Calculated properties

According to LAK on r2SCAN geometries, a Ga atom (neighbours O at 1.82, 1.86, 1.86 and 1.96 Å; nearest metal In at 3.01 Å; 2.01 Å from the defect) at an O vacancy (charge +1; the missing O was bonded to 1 In, 1 Ga and 2 Zn; nearest metals In at 1.7 Å, Ga at 2.0 Å, Zn at 2.3 Å, Zn at 2.6 Å and Ga at 3.5 Å) in amorphous InGaZnO4 quenched at 3 K/ps (remark: a learned potential made the glass; this form is never the stable one in HSE06) has a net s spin on the atom (in its PAW sphere) of -0.003 electrons, a net p spin on the atom (in its PAW sphere) of -0.003 electrons and a net d spin on the atom (in its PAW sphere) of 0.004 electrons.